Calculated properties

## ZnCoZr (space group Cmcm)
LDA results
average DOS within approximately ±0.2 eV of the Fermi level: 0.589 states/eV per atom

## BaSO4 (space group Cmcm)
r²SCAN results
me*: 0.51 m₀

## Sc2Te3 (space group R-3)
r²SCAN results
lattice parameter a: 7.188 Å
lattice constant c: 20.51 Å
D_calc: 5.133 g/cm³
nearest-neighbor distance averaged over all atoms: 2.912 Å
expt.: Sc2Te3 (hexagonal): density 5.29 g/cm³ (298 K)

## PtFe₂ (space group Cmmm), lattice parameters set to Fe₂Co values
HISS results
theoretical energy gap: 0.00 eV

## LaSeO (space group I4/mmm)
PET-OMAD-S+D3(BJ) (machine-learned potential) results
lowest zone-center optical phonon frequency (negative if imaginary): 48.81 1/cm
κl,avg (300 K): 4.472 W/mK
κL perpendicular to c at room temperature: 5.967 W/mK
c-axis κ_lat at room temperature: 1.484 W/mK
isotropic average of the lattice thermal conductivity tensor at room temperature in the absence of isotopic disorder: 4.526 W/mK

## CdGeN₂ (space group I4̄2d)
PET-MAD-S 1.6 (machine-learned potential) results
mean atomic volume: 13.1 Å³ per atom

## Rb2Cu2TeSe (space group Amm2)
MACE-MPA-0 (machine-learned potential) results
remark: without LO-TO splitting
highest phonon wavenumber at q = 0 (without LO–TO splitting): 303 1/cm

## Zr₃Ca₄O₁₀ (space group I4/mmm)
GGA-PBEsol results
me*: 0.53 m₀